| Compound | Space group | Method | Energy relative to the composition-weighted average of Hf2TiSe6 and Zr2TiSe6 in their P-31m forms [meV per atom] |
|---|---|---|---|
| trigonal TiZrHfSe6 | No. 149 | HSE06+D3 | 0.344 |